4H-SiC, Sc–Sc defect pair (Sc_Si–Sc_Si), 4H polytype, charge -1, spin 1/2, on the quasi-cubic site of Si and the quasi-cubic site of Si, about C1 symmetry, nucleus: Sc with 4 C at 2.09 to 2.13 Å, part of the defect, 2.12 Å from the atom with the most spin; DFT-HSE06 (remark: transition-metal guests' couplings missed their lab check); principal ⁴⁵Sc hyperfine value (smallest in size): 5.00 MHz; principal ⁴⁵Sc hyperfine value (middle in size): 6.46 MHz; principal ⁴⁵Sc hyperfine value (largest in size): 49.1 MHz; core-polarization part of the isotropic ⁴⁵Sc hyperfine coupling: -6.02 MHz
polar orthorhombic HfO2 [Pca21, orthorhombic], Mg–Sc defect pair (Mg_Hf–Sc_Hf), charge 0, spin 1/2, about C1 symmetry, nucleus: Sc with 6 O at 2.02 to 2.26 Å, part of the defect, 4.17 Å from the atom with the most spin; DFT-HSE06 (remark: transition-metal guests' couplings missed their lab check; a lower, rearranged state exists; the electron may be partly the host's own); principal ⁴⁵Sc hyperfine value (smallest in size): -0.55 MHz; principal ⁴⁵Sc hyperfine value (middle in size): 0.60 MHz; principal ⁴⁵Sc hyperfine value (largest in size): -0.85 MHz; core-polarization part of the isotropic ⁴⁵Sc hyperfine coupling: -0.03 MHz